The point defect Ca_Sr in Lu2SrO4 (Cmcm) (substitution level 1/4) was studied in PBE0, where its computed largest energy gap near the Fermi level equals 5.490 eV and its computed HOMO-LUMO energy gap ΔE_HL equals 5.490 eV. The neutral point defect Cu_i in ordered HfSe1.5Te0.5 (Cm) (36-site supercell) was studied in HSE06+D3(BJ), where its computed largest energy gap near the Fermi level equals 0.383 eV and its computed HOMO-LUMO energy gap ΔE_HL equals 0.000 eV.